First-principles data

Crystal, Space group, Theory, Energy of formation [eV/atom]
BrCl2HK4, P2/m, r2SCAN+rVV10, -1.7
LuUF6, Fm-3m, r2SCAN+U, -4.1
Ce2NpHfN6, P21/c, DFT-r2SCAN, -1.6
BiSbSc2, R-3m, r2SCAN+rVV10, -1.0
Y2ScGa, P4/mmm, DFT-r2SCAN, -0.3
Br5PrSm, P21/m, r2SCAN+rVV10, -2.1
Ba5PdSr, Immm, DFT-r2SCAN, -0.2
Pd5Pt5Y2, Pmmm, DFT-r2SCAN, -0.7
CoO3Ra, P63/mmc, r2SCAN+U, -1.9
F5KNa2Zn, Immm, DFT-r2SCAN, -2.8
PdPtAgB, R3m, DFT-r2SCAN, -0.2
PbCuMn2Cl8, Cmmm, r2SCAN+U+rVV10, -1.3
Na3S8Sc3Ti, R-3m, DFT-r2SCAN, -1.9
CuMoNi14, P4/mmm, DFT-r2SCAN, 0.0
Br4Rb2Yb, I4/mmm, r2SCAN+rVV10, -2.1
KNaGeF6, Pnma, DFT-r2SCAN, -3.0
GaIn2Sc9, P4/mmm, DFT-r2SCAN, -0.4
AgRuSc2, Fm-3m, DFT-r2SCAN, -0.4
GaSe6Sn4, Cc, r2SCAN+rVV10, -0.4
RbTl3U2Se6, C2/m, r2SCAN+rVV10, -1.1
Ag2F8NiSn, P2/m, r2SCAN+U, -2.1
ordered LaGa1.5Al2.5, Ibam, DFT-r2SCAN, -0.5
KO8PuS2, P-1, DFT-r2SCAN, -2.2
ordered Ti2Ge0.5Si0.5, P4/mcc, DFT-r2SCAN, -0.7
MnMoRh2, I4/mmm, DFT-r2SCAN, -0.2
Ge2RhSe2Te2, C2/m, r2SCAN+rVV10, -0.3
CLaNi, P-1, DFT-r2SCAN, -0.3
Ba2Cu2La2O11Ti2, P4/mmm, r2SCAN+U, -3.0
C8H6Mn2O6S3, P21/m, r2SCAN+rVV10, -0.5
Se2Tb2Te, Immm, r2SCAN+rVV10, -2.0
Sc4Ga6Al7, Im-3m, DFT-r2SCAN, -0.4
SrCu11, I41/amd, DFT-r2SCAN, 0.0